Simulation summary

* bare Ni(111) substrate, ordered monolayer of the thiol C18H38S (R-SH → RS* + ½ H2, R = octadecyl), 5.5 molecules/nm², 2 per cell: optB88-vdW on rev-vdW-DF2 geometries (remark: not checked against measurements; uncertain by about 0.2 μB) change in the ferromagnetic slab's spin moment on coating -0.3 μB per molecule